Simulation summary

RPBE//rev-vdW-DF2 gives the reaction MoO2(acac)2* → MoO2(CH3C(O)CC(CH3)O)(acac)* + H* on Mo(110) precovered with 4.6 H per nm² (1.75 nm² cell, acac: acetylacetonate) a transition-state energy referenced to the vapor-phase reactant of -1.83 eV and a difference in gas-referenced transition-state energy between the covered and clean surfaces (covered − clean) of 0.21 eV.
rev-vdW-DF2 gives the reaction CH3CH(CH3)OH* → CH3CH(CH2)OH* + H* on Ru(0001) precovered with 1.3 hfac per nm² (1.59 nm² cell, hfac: hexafluoroacetylacetonate) (remark: this method missed its lab check on clean surfaces' barriers; any barrier to entering the layer is left out) a transition-state energy referenced to the vapor-phase reactant of -0.82 eV.